Calculated properties

1. AlMe2Cl adsorbed on dried amorphous SiO2, with strained, exposed Si and 1.4 free OH per nm², coverage 0.69 per nm², reacted: split into AlCH3Cl (on O) and CH3 (on Si), 1 Al-C bond opened: RPBE-D3//r2SCAN+rVV10 (remark: the same calculation in r2SCAN+rVV10 missed its lab check; one small patch, and a learned potential made the glass; counts from the monomer, though the vapour can be largely dimers; the surface is metastable, as it has a lower form; other products may be lower) E_ads for reactive adsorption from the gas phase (negative if exothermic) -3.32 eV
2. low-density amorphous InGaZnO₄ (4.75 g/cm³), O atom (bonded to 2 In and 2 Zn; to 1 In and 2 Zn without the defect; 3.63 Å from the defect) at an O vacancy (charge 0; the missing O was bonded to 3 In; nearest metals In at 1.9 Å, In at 2.1 Å, In at 2.4 Å, Ga at 3.3 Å and Ga at 3.6 Å): HSE06 on r2SCAN geometries (remark: such values missed their lab check; a learned potential made the glass) nuclear quadrupole coupling constant C_Q of ¹⁷O -2.41 MHz